First-principles data

[LAK] Fe2CoMn (space group R-3m) (remark: doubtful: it includes the strain energy of another functional's geometry): E_form = 0.5 eV/atom
[PW91] InTe2 (space group P-3m1): N(E) within ~0.2 eV of EF = 0.603 states/eV per atom
[HSE06@PBE] Hf3ZrO8 (space group Pmm2): calculated Eg = 6.4 eV
[r2SCAN] CaVAsO6 (space group Cm): volume = 14 Å³/atom
[SevenNet-l3i5 (machine-learned potential)] Ca3AlNbO7 (space group I4mm): volume = 13 Å³/atom
[r2SCAN] TiMoCu2 (space group P4mm): E_form = 0.1 eV/atom
[r2SCAN] W2SSe3, ultrathin sheet (remark: doubtful): E_vac − E_CBM = 3.6 eV
[LAK] TiCu3O4 (space group P2/m): highest spin moment of any atom = 0.652 μB